Q: What does ωB97M-V//ωB97X-D3(BJ) give for the gas-phase dissociation MgCp(CF3) → MgCp + CF3 (remark: not checked against measurements)?
A: The ΔE_diss(0 K) is 3.14 eV.

Task: estimate the PBE0-D3(BJ)//ωB97X-D3(BJ) result for gas-phase Pd(NH2)(hfac) → Pd(NH2) + hfac (hfac: hexafluoroacetylacetonato) (remark: not checked against measurements).
Answer: ΔE_diss(0 K) 3.17 eV